First-principles data

AlMg₂O₆Sb in R3 by r2SCAN meta-GGA => bulk modulus 194 GPa
ScAg2Sb in P4/mmm by r2SCAN meta-GGA => CIELAB lightness L* 77, colour parameter a* 2, b* 4, CIE 1976 a,b chroma 5
InMgSn₃ in Ama2, Mössbauer hyperfine parameters of 119Sn by r2SCAN meta-GGA => site-averaged isomer shift δ_IS (CaSnO₃ or SnO₂ reference) 2.35 mm/s
Ag3Au2Ga3 in Cmcm by r2SCAN meta-GGA => real part ε_1 of the complex permittivity for 633 nm light -20, imaginary part of the dielectric function at 633 nm 22
Y5As4S in Immm by r2SCAN meta-GGA => average volume per atom 24.0 Å³ per atom
IrLiO₆Y₂ in P2₁/c by HSE06 hybrid DFT => calculated minimum direct energy gap 1.55 eV
O₄VZr in Cmmm by r2SCAN+U => average volume per atom 11.3 Å³ per atom
Rh₃YZr₂ in P4/mmm by r2SCAN meta-GGA => calculated energy gap 0.00 eV
Ag2NiPdF6 in P-1 by r2SCAN+U => J_s 0.17 T
C₁₇H₁₂ClN₃O₅ in P1̄ by r2SCAN+rVV10 => average QTAIM charge of C 0.29 e, average QTAIM charge of H 0.16 e, average QTAIM charge of O -0.89 e, average QTAIM charge of N -0.75 e, average QTAIM charge of Cl -0.25 e
Cr2FeIrN in Pmm2 by r2SCAN meta-GGA => Fe-projected spin moment magnitude from a calculation with spin-orbit coupling 2.77 μB
C₆H₅N₂Cl in P1̄ by r2SCAN+rVV10 => elastic stiffness C45 1.5 GPa, elastic stiffness C46 -1.4 GPa, elastic stiffness C56 0.0 GPa